First-principles data

According to r²SCAN, orthorhombic Mo5CrV4 in Amm2, no. 38 has a mean distance from Mo to its 8 nearest neighbours of 2.640 Å.
According to r²SCAN, orthorhombic W5MoNb6 in Imm2, no. 44 has a mean distance from Mo to its 8 nearest neighbours of 2.788 Å.